chalcopyrite ZnGeSb2 (I-42d, tetragonal) by HSE06 -> calculated energy gap 0.61 eV